Simulation summary

CoTiN2 (#122) by DFT-r2SCAN -> largest atomic moment 2.02 μB, magnetisation 0.00 T, lead of parallel spins over the best other order -209.9 meV per magnetic atom
K3TlNbO3F3 (P4mm) by r²SCAN+rVV10 -> volume 17 Å³/atom
Mg2SnSiN4 (#121) by DFT-HSE06 -> computed least direct gap 3.19 eV
FrIr2B2 (#139) by r²SCAN+rVV10 -> bulk modulus 76 GPa
LuCo4B4 (#86) by DFT-r2SCAN -> volume 10 Å³/atom
AgInSi2O6 (#15), boron-on-silicon substitution (BSi) by r²SCAN, against HSE06's band edges -> dopant acceptor level above the valence-band top 1.73 eV, defect's deepest level, from the nearer band edge 1.73 eV
CsTa6Te12 (P-1) by r²SCAN+rVV10 -> density 7.11 g/cm³, cohesive energy 4.73 eV/atom, states at Fermi level 0.252 per eV per atom
Cd2O(O2) (#166) by DFT-r2SCAN -> net moment 0.0 μB/atom